Simulation summary

LDA predicts that CuAgCaSi2 (I-4m2) (P = 3 GPa) has a calculated band gap of 0.00 eV.
rVV10 gives ReNCl4 (I4) (P = 4 GPa) a V/N of 19.9 Å^3/atom.
Experimentally, FeSrO3 (Pm-3m) has an ordered moment of 2.7 μB (cubic perovskite, for Fe, 77 K, stoichiometric, helical order). r2SCAN+SOC gives cubic perovskite FeSrO3 a N(E) within ~0.4 eV of EF of 0.171 states/eV per atom, a largest on-site spin moment of 3.369 μ_B and a maximum on-site orbital magnetic moment (absolute value) of 0.014 μ_B.
PBEsol predicts that RhCuAl2 (P4/mmm) has a polycrystalline shear wave velocity of 2.972 km s⁻¹ and a Debye temperature (elastic) of 421.9 K.
PET-MAD-S 1.6 (machine-learned potential) gives Ca2AuO2I (R-3m) a min. optical phonon freq. at Γ (imag. as negative) of 56.56 1/cm, a lattice thermal conductivity at 300 K, averaged over x, y and z of 5.148 W/m·K, an in-plane (⊥ c) lattice thermal conductivity at 300 K of 6.027 W/m·K, a lattice thermal conductivity in the c direction at 300 K of 3.388 W/m·K and an average κL at 300 K (isotopically pure) of 5.188 W/m·K.
PET-OMAD-S (machine-learned potential) gives In2GaAlN2P2 (Amm2) a ΔHf of -0.23 eV per atom.
PBEsol predicts that MgYPd2 (Fm-3m) (on the lattice of MgYAu2) has a N(E) within ~0.2 eV of EF of 0.516 states/eV per atom and a ⟨vF⟩ of 6.809 10⁵ m/s.
PBEsol gives InIr2Zr (Fm-3m) (remark: without LO-TO splitting) a highest Γ-point phonon frequency of 188 1/cm.
HSE06 predicts that Ca2BaSi6 (R-3) (remark: doubtful: it includes the strain energy of another functional's geometry) has a ΔHf of -0.35 eV per atom.
r²SCAN gives CuIn (P6_3/mmc) (P = 20 GPa) a min. optical phonon freq. at Γ (imag. as negative) of 143.2 1/cm.
r2SCAN+D4 predicts that PNO (I2_12_12_1) (under uniaxial strain of +1.6% in the [100] direction, other dimensions fixed) has an energy difference ΔE with respect to the unstrained lattice of 1.323 meV atom⁻¹ and a uniaxial tensile stress (negative in compression) of 2.167 GPa.
HSE06 predicts that ZrTiTa4Mo6 (C2/m) (at 7.5 GPa) has a min. optical phonon freq. at Γ (imag. as negative) of 108.2 1/cm.
WC gives tetragonal scheelite VBiO4 ([001] axis strained uniaxially by +2%) a calculated Eg (direct) of 2.178 eV.
LDA (VWN) gives Ta2Si (I4/mcm) a N(E) within ~0.2 eV of EF of 0.573 states/eV per atom.
mBJ predicts that Ga5InP6 (R3) has a me* of 0.22 m_0.
r²SCAN predicts that Ta3NaAg2O9 (P-3m1) (remark: doubtful) has a me* of 0.44 m_0.